HISS gives TlHBr (Immm, no. 71) a calculated band-gap energy of 3.6 eV.
AM05 predicts that TiAlO3 (R-3, no. 148) has a calculated band-gap energy of 0.0 eV.
DFT (PBEsol) predicts that SrAgO2 (C2/m, no. 12) has a calculated band-gap energy of 0.7 eV.
hybrid DFT (HSE06) gives Hg2SeS (C2/m, no. 12) (using the Pb2SeS cell parameters) a calculated band-gap energy of 0.5 eV.
vdW-DF-cx predicts that NiAuIn4 (P4/mmm, no. 123) has a calculated band-gap energy of 0.0 eV.
vdW-DF-cx predicts that Sr2OI2 (Ibam) (+2% biaxial strain in the (100) plane, other dimensions held) has a calculated band-gap energy of 3.2 eV.
hybrid DFT (HSE06) predicts that RbIrTe2 (P6_3/mmc, no. 194) (using the CsIrTe2 cell parameters) has a calculated band-gap energy of 1.5 eV.
vdW-DF-cx gives SnPtS2Se2 (P-3m1, no. 164) (+2% biaxial strain in (0001), no Poisson relaxation) (remark: doubtful: the gap is so narrow that the bands may be crossed or inverted) a calculated band-gap energy of 0.1 eV.
M06-SX gives InAlAsSb (Pmm2) (at 2 GPa) a calculated band-gap energy of 1.0 eV.
PBEsol+DMFT gives Zr5Nb3 (P4/mmm, no. 123) a calculated band-gap energy of 0.0 eV.
hybrid DFT (HSE06) gives pyrite-type MgSe2 (Pa-3, no. 205) a calculated band-gap energy of 2.6 eV.
GW (G0W0 from r2SCAN) predicts that AgHg2AlTe4 (I-42m, no. 121) (pressurized to 3 GPa) has a calculated band-gap energy of 1.2 eV.
MS2 gives TiNbGe (P-62m, no. 189) a calculated band-gap energy of 0.0 eV.
DFT (r2SCAN) predicts that chalcopyrite MgSiP2 (I-42d) (+1.5% shear strain between [100] and [001]) has a calculated band-gap energy of 1.6 eV. When unstrained MgSiP2 (chalcopyrite, I-42d) is measured, the band gap is 2.03 eV.
mTASK predicts that BaMgCu2P2 (P-3m1, no. 164) (remark: doubtful: so small a gap may close between the k-points) has a calculated band-gap energy of 0.0 eV.
SCAN+rVV10 gives LaBiO2Te (I4mm, no. 107) (using the LaYO2Te cell parameters) a calculated band-gap energy of 1.1 eV.